Simulation summary

formula & system & functional & remark & result \\
\hline
a-SiO₂ terminated by OH at an areal density of 4.1 nm⁻² & band of the Si-O stretch of O bonded to Hf and Si (the lower in wavenumber of 2 such; one mode per cell) at the reacting site after the step O-H* + O-Hf(NEtMe)3* → (O)2Hf(NEtMe)2* + HNEtMe (earlier: Hf(NEtMe)4 binds at O-H and loses NEtMe as HNEtMe), lateral cell size 1.5 nm² & DFT-PBEsol & not checked against measurements; one small patch, and a learned potential made the glass; the product may have lower forms & infrared intensity (per cell, field normal to the surface) 3.4 km/mol \\
Si₂₇C₁₈O₄₅H₅₄ supercell representing low-k OSG (SiCOH) with 2 terminal methyls per 3 Si & reaction Si-O + HF → Si-F + H-O of one molecule with one Si-O bond, a single 1.63 Å bond, picked for its low TS energy, between the attacked Si (bound to 3 O, 1 C) and the leaving O (bound to 2 Si, bond angle 134°) & r²SCAN+rVV10 & the glass is a bond-switching model & zero-point correction to the energy of the molecule beside the bond before it reacts (relative to the free gas and the empty glass) 0.08 eV; zero-point correction to the reaction energy (from the free gas and the empty glass) 0.09 eV \\